First-principles data

TASK on r²SCAN geometries predicts that cubic SiC (3C, F-43m) with 3.12% of the carbon atoms replaced by sulfur (1.5×10²¹ cm⁻³) (non-SOC calculation, ordered array of neutral impurities, host at its undoped r2SCAN lattice constants) (remark: the same calculation in HSE06 missed its lab check; the mass is rough, as the band is strongly mixed) has a conduction-electron optical mass m_opt of 0.385 m_0 and a bare free-carrier plasmon energy of 3.29 eV.